Simulation summary

| Crystal | System | Functional | Remark | log10 kf(200 °C) in s⁻¹ | log10 kf(300 °C) in s⁻¹ | log10 kf(400 °C) in s⁻¹ |
|---|---|---|---|---|---|---|
| O loss from MoO2Cl2* to give MoOCl2* and O* on the Si-terminated (110) facet of Mo3Si already carrying 8.9 Si adatoms per nm² | slab area 1.35 × 10⁻¹⁴ cm² per cell | harmonic transition-state theory on RPBE//rev-vdW-DF2 | an adsorbed state may be short-lived; may be too fast, as any rise to the separated fragments isn't counted | 7.8 | 8.6 | 9.2 |